* CsNpO2(CO3) in P63/mmc: r²SCAN+U Np local moment 1.56 Bohr magnetons